{"compound": "LaMo5", "space_group": "P4/mmm", "method": "rev-vdW-DF2", "density of states within about 0.2 eV of the Fermi level [states/eV per atom]": 1.022}
{"compound": "AlVO4", "space_group": "F-43m", "method": "CHGNet 0.3.0 (machine-learned potential)", "bulk modulus [GPa]": 80}
{"compound": "RuC4O4", "space_group": "Ibam", "method": "r2SCAN+rVV10", "remark": "without LO-TO splitting", "top optical phonon [cm⁻¹]": 2178}
{"compound": "SnPb3Ge4Si4", "space_group": "P1", "method": "MACE-MPA-0 (machine-learned potential)", "transverse speed of sound in a polycrystal [km/s]": 1.705, "elastic Debye temperature [K]": 190.1}